Calculated properties

* hexagonal boron nitride, N_B center, at the measured lattice, charge +1, spin 1/2, about D3h symmetry, nucleus: B with 3 N at 1.44 to 1.46 Å, 4.35 Å from the atom with the most spin, mean of 3 alike: DD-PBE0 on HSE06 geometries isotropic ¹¹B hyperfine coupling a -1.02 MHz, axial ¹¹B hyperfine coupling b (A∥ = a + 2b) 0.33 MHz, quadrupole coupling eQVzz/h of ¹¹B 3.72 MHz, net spin on the atom (in its Voronoi cell) 0.002 electrons